First-principles data

r2SCAN gives an amorphous Lu₀.₉La₀.₁O₁.₅/gallium nitride stack (remark: a learned potential made the glass) an insulator density of 8.95 g/cc and an optical permittivity of the dielectric of 3.77.